CrSb<sub>2</sub>Ti [P-3m1]; PET-OMat-S (machine-learned potential); lowest optical phonon at the zone centre (negative if imaginary): 130.7 cm⁻¹